Compound  Space group  Method  Single-crystal elastic constant C33 [GPa]  Single-crystal elastic constant C44 [GPa]  VRH Poisson's ratio  Longitudinal wave velocity of the polycrystalline aggregate [km/s]  Transverse elastic wave velocity in the polycrystal [km/s]  Debye temperature from elastic wave velocities [K]
SrCu2Al3  P6/mmm  PBEsol  181.3  67.24  0.212  5.905  3.568  451.3
CaLa2ZrO6  R3  r2SCAN  126.1  56.12  0.283  5.821  3.201  430.8